DFT results

Within r2SCAN + T-matrix and Boltzmann transport, the C vacancy in diamond (carbon) (charge +2, defect conc. 1E20 cm-3, w/o free-carrier scattering) (remark: this method missed its lab check on dopants that give free carriers; a lower structure may have been missed; this charge state may not be the stable one) is found to have a 200 K lattice thermal conductivity of 1300 W m-1 K-1, a 400 K lattice thermal conductivity of 483 W m-1 K-1 and a 600 K lattice thermal conductivity of 386 W m-1 K-1.
Within transition-state theory on r2SCAN+rVV10, TiCl4 adsorbed on pristine Ru(0001) (A = 1.01 nm² per cell) is found to have an Arrhenius activation energy Ea,des for desorption of the intact molecule, T = 250 °C of 3.43 eV, a log10 of the attempt frequency for molecular desorption in s⁻¹ at 250 °C of 17.2, a common logarithm of k_des in s⁻¹ for the molecularly adsorbed species leaving intact at 150 °C of -23.6, a common logarithm of k_des in s⁻¹ for the molecularly adsorbed species leaving intact at 250 °C of -15.8, a common logarithm of k_des in s⁻¹ for the molecularly adsorbed species leaving intact at 350 °C of -10.5 and a common logarithm of k_des in s⁻¹ for the molecularly adsorbed species leaving intact at 450 °C of -6.7.
Within r2SCAN+rVV10//rev-vdW-DF2, SiCl transfer from adsorbed cyclo[CH(SiCl)CHCHCHCH] to the Si-terminated (10-11) surface of hexagonal MoSi2 to leave adsorbed Cp (remark: the same calculation in rev-vdW-DF2 missed its lab check) is found to have an ETS − EIS, with the adsorbed reactant as initial state of 0.97 eV.
Within HSE06+rVV10 on r2SCAN+rVV10 geometries, Mn on free-standing 1L h-BN with a single-ring hexavacancy (adsorption site, 66-atom periodic sheet) is found to have a highest occupied level relative to vacuum on the atom side of -5.80 eV and an ε_LUMO relative to E_vac on the atom's side of -3.33 eV.
non-crystalline La2O3 (sampled over 5 simulation boxes of 105 atoms) was studied in r2SCAN+rVV10 (remark: a learned potential made the glass), where its calculated median zone-center bandgap with tail states included equals 3.69 eV.
InMe3 adsorbed on bare α-Al2O3(0001) (adsorbed as the whole molecule, 0.73 per square nanometre) was studied in RPA@PBEsol//r2SCAN+rVV10 (remark: not checked against measurements; at best metastable, as a reacted form is lower in r2SCAN+rVV10), where its adsorption energy E_ads (negative = exothermic) equals -0.79 eV.
Within LAK on r2SCAN geometries, an In atom (bonded to 6 O; 3.64 Å from the defect) at interstitial H (charge -1; as H on metal; nearest metals Zn at 1.6 Å, Zn at 1.8 Å, In at 2.7 Å, In at 2.7 Å and Zn at 3.2 Å) in amorphous InGaZnO4 (a-InGaZnO4) (remark: such values missed their lab check, which had only other elements; a learned potential made the glass; usually not the lowest form at this charge; includes a lasting rearrangement of the glass; the sign means little, as η is near 1) is found to have a ¹¹⁵In quadrupolar coupling constant C_Q of 267 MHz.
Mg3Hg (P63/mmc) (r2SCAN structure) was studied in HSE06, where its average Fermi velocity equals 9.22 ×10⁵ m/s.